Task: estimate the r2SCAN result for an O atom (bonded to 1 In, 1 Ga and 1 Zn; 1.46 Å from the defect) at interstitial H (charge +1; as a hydroxyl; nearest metals Zn at 2.4 Å, Zn at 2.5 Å, Zn at 2.6 Å, Ga at 2.6 Å and In at 2.6 Å) in amorphous InGaZnO$_4$ cooled from the melt at 270 K/ps (remark: not checked against measurements; a learned potential made the glass; without the cell's charged background, about 0.2 eV higher per unit of positive charge; with the core hole its sign may differ).
Answer: initial-state O 1s binding-energy shift (relative to its element's mean in the defect-free film) -0.11 eV and initial-state O 1s binding-energy shift (relative to the same atom without the defect) 0.41 eV